Computed values

Fe1 Li4 O6 Sb1 (C2, monoclinic) / r2SCAN+U / zz component of the Fe electric-field-gradient tensor in its principal axis system 1.65 ×10²¹ V/m² / ηQ(Fe) 0.09 / zz component of the Sb electric-field-gradient tensor in its principal axis system -1.75 ×10²¹ V/m² / ηQ(Sb) 0.77 / magnitude of CQ(Sb) 23.0 MHz / maximum antimony nuclear quadrupole resonance (NQR) frequency 6.31 MHz